Computed values

| Formula | Symmetry | System | Method | Result |
|---|---|---|---|---|
| Ag₂GeTe₃ | Imm2 | (010)-oriented surface | r2SCAN+rVV10 | specific surface energy 0.33 J m-2 |
| AuHf₈Zr₇O₃₂ | P1 | - | r²SCAN | D_calc 8.51 g/cm^3; signed distance to the hull of all other phases (positive above) 52 meV/atom; E_coh 7.35 eV per atom |
| YMg3Ga2 | Immm | (100) surface, slab: large | RPBE | ΔE_Cl (RPBE) -2.657 eV |
| Sn3GeTe4 | Pm-3m | - | HSE06 | calculated VBM–CBM gap 0.00 eV |